Task: estimate the rVV10 result for SiSbTe3 in R-3, no. 148.
Answer: incompressibility 27 GPa

Q: What does HISS+SOC give for a (100) thin film of BaCaZn (thickness: approx. 14 Å, indexing: ordered cell, substitution: Sr for outermost Ca)?
A: The WF is 2.7 eV.